r2SCAN run on τ-Co21Ti2B6 finished: plasma energy = 2.87 eV, Fermi-surface rms average of vF = 1.97 ×10⁵ m/s, ρ0 × λ = 15.0 ×10⁻¹⁶ Ω m², spin polarisation of the current = 51 %
r2SCAN run on Ca2AgSn2 [P4/mbm] finished: plasma energy = 3.53 eV, Fermi-surface rms average of vF = 6.37 ×10⁵ m/s, ρ0 × λ = 28.7 ×10⁻¹⁶ Ω m², minimum plasma energy ħω_p = 1.82 eV, maximum plasma frequency = 4.13 eV, figure of merit ρλ along the optimal transport axis = 22.3 ×10⁻¹⁶ Ω m²
r2SCAN run on InZn5Ni6 [Immm] finished: plasma energy = 6.01 eV, Fermi-surface rms average of vF = 7.48 ×10⁵ m/s, ρ0 × λ = 10.7 ×10⁻¹⁶ Ω m², minimum plasma energy ħω_p = 5.14 eV, maximum plasma frequency = 7.44 eV, figure of merit ρλ along the optimal transport axis = 6.97 ×10⁻¹⁶ Ω m²
r2SCAN run on Mo2Pt9Zn [P4/mmm] finished: plasma energy = 3.23 eV, Fermi-surface rms average of vF = 2.83 ×10⁵ m/s, ρ0 × λ = 15.8 ×10⁻¹⁶ Ω m², minimum plasma energy ħω_p = 2.43 eV, maximum plasma frequency = 3.56 eV, figure of merit ρλ along the optimal transport axis = 13.3 ×10⁻¹⁶ Ω m²
r2SCAN run on GaTh2 [I4/mcm] finished: plasma energy = 3.98 eV, Fermi-surface rms average of vF = 4.48 ×10⁵ m/s, ρ0 × λ = 14.8 ×10⁻¹⁶ Ω m², minimum plasma energy ħω_p = 3.75 eV, maximum plasma frequency = 4.41 eV, figure of merit ρλ along the optimal transport axis = 12.3 ×10⁻¹⁶ Ω m²
r2SCAN run on AlZnRhZr [F-43m] finished: plasma energy = 1.37 eV, Fermi-surface rms average of vF = 1.98 ×10⁵ m/s, ρ0 × λ = 58.0 ×10⁻¹⁶ Ω m²
r2SCAN+rVV10 run on Sn3HgSbAs [P21/m] finished: plasma energy = 6.16 eV, Fermi-surface rms average of vF = 9.70 ×10⁵ m/s, ρ0 × λ = 13.8 ×10⁻¹⁶ Ω m², minimum plasma energy ħω_p = 4.85 eV, maximum plasma frequency = 6.83 eV, figure of merit ρλ along the optimal transport axis = 11.8 ×10⁻¹⁶ Ω m²
r2SCAN run on Zn2Co2Cr [I4/mmm] finished: plasma energy = 3.67 eV, Fermi-surface rms average of vF = 3.96 ×10⁵ m/s, ρ0 × λ = 15.7 ×10⁻¹⁶ Ω m², minimum plasma energy ħω_p = 1.55 eV, maximum plasma frequency = 4.36 eV, figure of merit ρλ along the optimal transport axis = 11.0 ×10⁻¹⁶ Ω m²
r2SCAN run on Ca2LaNi9 [R-3m] finished: plasma energy = 2.82 eV, Fermi-surface rms average of vF = 2.68 ×10⁵ m/s, ρ0 × λ = 18.3 ×10⁻¹⁶ Ω m², minimum plasma energy ħω_p = 2.60 eV, maximum plasma frequency = 2.92 eV, figure of merit ρλ along the optimal transport axis = 17.2 ×10⁻¹⁶ Ω m²
r2SCAN run on InScGe [Cmcm] finished: plasma energy = 3.78 eV, Fermi-surface rms average of vF = 5.85 ×10⁵ m/s, ρ0 × λ = 21.8 ×10⁻¹⁶ Ω m², minimum plasma energy ħω_p = 3.46 eV, maximum plasma frequency = 4.34 eV, figure of merit ρλ along the optimal transport axis = 15.6 ×10⁻¹⁶ Ω m²
r2SCAN run on SnIn2Ir3Y3 [Amm2] finished: plasma energy = 3.22 eV, Fermi-surface rms average of vF = 3.63 ×10⁵ m/s, ρ0 × λ = 18.8 ×10⁻¹⁶ Ω m², minimum plasma energy ħω_p = 2.37 eV, maximum plasma frequency = 4.33 eV, figure of merit ρλ along the optimal transport axis = 11.2 ×10⁻¹⁶ Ω m²
r2SCAN+rVV10 run on Y2Te5 [Cmcm] finished: plasma energy = 5.63 eV, Fermi-surface rms average of vF = 14.9 ×10⁵ m/s, ρ0 × λ = 23.4 ×10⁻¹⁶ Ω m², minimum plasma energy ħω_p = 0.15 eV, maximum plasma frequency = 6.90 eV, figure of merit ρλ along the optimal transport axis = 15.6 ×10⁻¹⁶ Ω m²
r2SCAN run on Pt2BaGeSi [P4/nmm] finished: plasma energy = 4.47 eV, Fermi-surface rms average of vF = 5.69 ×10⁵ m/s, ρ0 × λ = 14.7 ×10⁻¹⁶ Ω m², minimum plasma energy ħω_p = 2.53 eV, maximum plasma frequency = 5.17 eV, figure of merit ρλ along the optimal transport axis = 10.9 ×10⁻¹⁶ Ω m²
r2SCAN run on NiMnP [P-62m] finished: plasma energy = 1.87 eV, Fermi-surface rms average of vF = 2.50 ×10⁵ m/s, ρ0 × λ = 37.5 ×10⁻¹⁶ Ω m², minimum plasma energy ħω_p = 1.59 eV, maximum plasma frequency = 2.00 eV, figure of merit ρλ along the optimal transport axis = 33.1 ×10⁻¹⁶ Ω m²
r2SCAN run on AlNi4Y2Ge3 [P-4m2] finished: plasma energy = 4.44 eV, Fermi-surface rms average of vF = 4.59 ×10⁵ m/s, ρ0 × λ = 12.0 ×10⁻¹⁶ Ω m², minimum plasma energy ħω_p = 3.40 eV, maximum plasma frequency = 4.87 eV, figure of merit ρλ along the optimal transport axis = 9.90 ×10⁻¹⁶ Ω m²
r2SCAN run on Zn4Au3MgCa2 [P-4m2] finished: plasma energy = 5.49 eV, Fermi-surface rms average of vF = 7.28 ×10⁵ m/s, ρ0 × λ = 12.7 ×10⁻¹⁶ Ω m², minimum plasma energy ħω_p = 4.39 eV, maximum plasma frequency = 5.97 eV, figure of merit ρλ along the optimal transport axis = 10.7 ×10⁻¹⁶ Ω m²
r2SCAN run on AuIrZr6 [I4/mmm] finished: plasma energy = 3.38 eV, Fermi-surface rms average of vF = 3.65 ×10⁵ m/s, ρ0 × λ = 17.0 ×10⁻¹⁶ Ω m², minimum plasma energy ħω_p = 2.99 eV, maximum plasma frequency = 3.55 eV, figure of merit ρλ along the optimal transport axis = 15.3 ×10⁻¹⁶ Ω m²
r2SCAN run on Np2PaNa3S6 [C2/m] finished: plasma energy = 0.90 eV, Fermi-surface rms average of vF = 1.29 ×10⁵ m/s, ρ0 × λ = 92.3 ×10⁻¹⁶ Ω m², minimum plasma energy ħω_p = 0.69 eV, maximum plasma frequency = 1.16 eV, figure of merit ρλ along the optimal transport axis = 59.6 ×10⁻¹⁶ Ω m²
r2SCAN run on Sn2NiMgLa [P4/nmm] finished: plasma energy = 3.53 eV, Fermi-surface rms average of vF = 5.52 ×10⁵ m/s, ρ0 × λ = 24.0 ×10⁻¹⁶ Ω m², minimum plasma energy ħω_p = 1.80 eV, maximum plasma frequency = 4.13 eV, figure of merit ρλ along the optimal transport axis = 18.0 ×10⁻¹⁶ Ω m²
r2SCAN run on Sc2AgGa9 [P4/mmm] finished: plasma energy = 5.57 eV, Fermi-surface rms average of vF = 7.46 ×10⁵ m/s, ρ0 × λ = 12.7 ×10⁻¹⁶ Ω m², minimum plasma energy ħω_p = 5.08 eV, maximum plasma frequency = 5.80 eV, figure of merit ρλ along the optimal transport axis = 12.1 ×10⁻¹⁶ Ω m²
r2SCAN run on Zr3PtAl3Ge2 [P-62m] finished: plasma energy = 2.84 eV, Fermi-surface rms average of vF = 3.04 ×10⁵ m/s, ρ0 × λ = 21.9 ×10⁻¹⁶ Ω m², minimum plasma energy ħω_p = 1.97 eV, maximum plasma frequency = 3.19 eV, figure of merit ρλ along the optimal transport axis = 18.0 ×10⁻¹⁶ Ω m²
r2SCAN+U+rVV10 run on Tl2AgMnBr6 [C2/m] finished: plasma energy = 1.62 eV, Fermi-surface rms average of vF = 4.52 ×10⁵ m/s, ρ0 × λ = 92.8 ×10⁻¹⁶ Ω m², minimum plasma energy ħω_p = 1.38 eV, maximum plasma frequency = 1.78 eV, figure of merit ρλ along the optimal transport axis = 78.9 ×10⁻¹⁶ Ω m²
r2SCAN run on Sc6Se5 [C2/m] finished: plasma energy = 2.25 eV, Fermi-surface rms average of vF = 2.68 ×10⁵ m/s, ρ0 × λ = 28.7 ×10⁻¹⁶ Ω m², minimum plasma energy ħω_p = 2.19 eV, maximum plasma frequency = 2.30 eV, figure of merit ρλ along the optimal transport axis = 28.3 ×10⁻¹⁶ Ω m²
r2SCAN+rVV10 run on PtAsBr [P42/mmc] finished: plasma energy = 2.25 eV, Fermi-surface rms average of vF = 5.53 ×10⁵ m/s, ρ0 × λ = 63.7 ×10⁻¹⁶ Ω m², minimum plasma energy ħω_p = 0.50 eV, maximum plasma frequency = 3.83 eV, figure of merit ρλ along the optimal transport axis = 23.0 ×10⁻¹⁶ Ω m²